Computed values

TiSe3 in P21/m by r2SCAN+D3(BJ) -> minimum first-shell distance around Ti 2.588 Å, maximum distance from Ti to its first-shell neighbors 2.841 Å